iridium (space group No. 225), B interstitial at the (111) coherent twin boundary by RPBE on r²SCAN geometries (remark: not checked against measurements) → segregation energy for the most stable site in the planar fault, with negative values meaning binding 0.209 eV, E<sub>seg</sub> at the most stable site near the fault, negative for binding 0.044 eV
clean (0001) facet of Ru, reaction [C4H9S]* + TiCl4 → Cl* + [C4H9S]TiCl3 at a full inhibitor layer of butanethiol (bound by BuSH → C4H9S* + ½ H2; 5.7 per nm²), less one molecule per cell,, 1.57 nm² of surface per supercell by rev-vdW-DF2//r²SCAN+rVV10 (remark: not checked against measurements; the separated products may be too high) → net reaction energy with reactants and products at infinite separation 1.23 eV
monoclinic diarsenic triselenide (space group No. 14), Al substitutional on As (AlAs), Wyckoff position 4e, coordinated by 3 Se at 2.42 Å on average by DD-RSH-CAM (remark: a further charge may be stable; a charge may not be stable; a lower state may be missing) → lower limit of the stable charge states -2 e
CH<sub>2</sub>CHCHCH<sub>2</sub> on Si-terminated C54-TiSi<sub>2</sub>(111) by detailed balance with unit sticking on rev-vdW-DF2 (remark: this method missed its lab check on binding energies) → log10 of the thermal desorption rate constant k<sub>des</sub> in s⁻¹ at 200 °C 5.5, log10 of the thermal desorption rate constant k<sub>des</sub> in s⁻¹ at 300 °C 7.7, log10 of the thermal desorption rate constant k<sub>des</sub> in s⁻¹ at 400 °C 9.2
ordered Sc<sub>0.125</sub>Al<sub>0.875</sub>N (space group No. 8), C substitutional on Sc (CSc), chemically ordered alloy by DD-RSH-CAM (remark: a charge may not be stable; this method missed its lab check on levels) → FWHM at 300 K of the luminescence from hole capture by a centre of charge 0 0.77 eV
single gas-phase pair of neutral Ne and Te atoms, ΔE = E<sub>pair</sub> − ΣE_atom, lowest electronic state identified by scalar-relativistic MP2 (remark: not checked against measurements) → V(r = 1.1 Å) 55.53 eV, V(r = 1.2 Å) 35.06 eV, V(r = 1.3 Å) 22.52 eV, V(r = 1.4 Å) 14.77 eV, V(r = 1.5 Å) 9.912 eV, V(r = 1.6 Å) 6.842 eV
diamond-cubic Ge (space group Fd-3m), interstitial vanadium (V, which isn't a vacancy), net spin 3 μB at charge +2 and 4 μB at charge +1 by r2SCAN → mass-weighted structural difference ΔQ = (Σ m<sub>i</sub> ΔR_i²)^½ between charge states +2 and +1 0.62 amu^½ Å, largest single-atom relaxation between charge states +2 and +1 0.01 Å
β-Ga2O3 (C2/m) with W on 4.17% of the Ga sites (1.6×10²¹ cm⁻³), periodic array of neutral dopants, site beside 6 O, at the undoped r2SCAN lattice, site symmetry m, no spin-orbit coupling by r2SCAN (remark: not checked against measurements; dopant states pin the Fermi level, so the carrier count is an estimate) → dopant-induced energy shift of the lowest level arising from conduction-band-edge splitting in the majority-spin channel -0.185 eV, share of spectral weight held by the lowest level resulting from the splitting of the majority-spin CBM 16 %, doping-induced shift of the second-lowest sublevel of the split conduction band edge (majority spin) 0.102 eV, spectral weight of the second-lowest level into which the conduction band edge splits (majority spin) 80 %
amorphous SiO2 with 4.1 OH per nm², band of the antisymmetric C-H stretch of CH3 bonded to Si (4 modes per cell) at the reacting site after the step O-H* + O-SiMe2(NMe2)* → (O)2SiMe2* + HNMe2 (earlier: SiMe2(NMe2)2 binds at O-H and loses NMe2 as HNMe2), 1.5 nm² cell by rev-vdW-DF2 (remark: such values missed their lab check in r2SCAN+rVV10; one small patch, and a learned potential made the glass; the product may have lower forms) → intensity-weighted band center in the harmonic approximation 3029 1/cm
zincblende gallium monophosphide (space group No. 216), Ge substitutional on Ga (GeGa), defect charge of +1 by HSE06 → Ge-P bond length (4 nearest P atoms) 2.35 Å, Ge–P stretching force constant for the 4 nearest P neighbors 7.4 eV/Å²
an intermediate of the gas-phase ligand exchange WCl5 + AlI3 → WCl4I + AlClI2, doublet, with both the old and the new bonds by r²SCAN-D4//ωB97X-D3(BJ) (remark: not checked against measurements; strong spin-orbit coupling is left out) → ΔH(298 K) relative to separated reactants -91.5 kJ/mol
ZrO<sub>2</sub> in the polar orthorhombic Pca2_1 phase, (111) film, 0% biaxial strain, homogeneous switching with exchange of the polar and spacer layers by r²SCAN+rVV10 (remark: this method missed its lab check; real films switch at far lower fields) → forward-switching intrinsic E<sub>c</sub>, from the steepest gradient of the energy–polarization path 10.9 MV/cm, E<sub>c</sub> (intrinsic, max. path slope, backward) 10.9 MV/cm
Cu(s) (space group Fm-3m), etch reaction Cu(s) + HBr(g) + PMe3(g) → CuBr(PMe3)(g) + 0.5 H2(g) by RPBE//r²SCAN+rVV10 (remark: only r2SCAN+rVV10 has a lab check's verdict) → overall reaction energy per removed atom -0.71 eV
fragmentation of an isolated InH<sub>2</sub>(OH) molecule into InH<sub>2</sub>⁻ and OH upon electron attachment by B2GP-PLYP-D3(BJ)//ωB97X-D3(BJ) (remark: not checked against measurements) → thermodynamic threshold (T = 0 K) 2.61 eV
a-In-Ga-Zn-O (In:Ga:Zn = 5:1:3) containing an H_i defect, sample average, E<sub>F</sub> set to the CBM, μ = ½E(H<sub>2</sub>) by HSE06 (relaxed in HSE06) (remark: a learned potential made the glass; the activation energy is too high, to judge by measurements) → E<sub>form</sub>,min + E<sub>mig</sub> (long-range), charge +1 0.06 eV
amorphous Si<sub>3</sub>N<sub>4</sub>, surface groups: 4.3 NH<sub>2</sub>/nm² + 4.3 NH/nm², reaction [C5H7O2]* + MoO2Cl2 → Cl* + [C5H7O2]MoO2Cl at a full inhibitor layer of acetylacetone (enol) (bound by Hacac + NH2* → C5H7O2* + NH3; 3.4 per nm²), A = 1.16 nm², P = 10 Pa by transition-state theory on rev-vdW-DF2//r²SCAN+rVV10 (remark: not checked against measurements; a higher saddle may lie on the way; its edge-sharing tetrahedra may be unusually reactive; one patch of a glass that a learned potential made; the slab has a lower form; with estimated vibrations) → log10 of the net turnover frequency in s⁻¹ at 250 °C, neglecting competing reactions -25.9, log10 of the net turnover frequency in s⁻¹ at 400 °C, neglecting competing reactions -20.2, log10 of the net turnover frequency in s⁻¹ at 550 °C, neglecting competing reactions -16.5